Calculated properties

[PBEsol ΔSCF on r2SCAN+rVV10 geometries] (2×2)-O_fcc/Ir(111) at θ_O = 0.25, surface Ir atom (bonded to O and 9 Ir, and to Cl of the adsorbate; 1.0 Å below the adsorbate-free surface's top heavy atom) beside reacted MoCl5 (split into Cl4Mo (on Ir and O) and Cl (on Ir)), adsorbed at a surface density of 0.98 × 10¹⁴ per cm² (remark: its lab check passed, but had no case like this; other products may be lower): core-level Ir 4f7/2 binding energy (from the Fermi level, calibrated to one measured line) = 60.90 eV, core-level Ir 4f7/2 binding-energy shift (relative to the substrate's own line) = 0.09 eV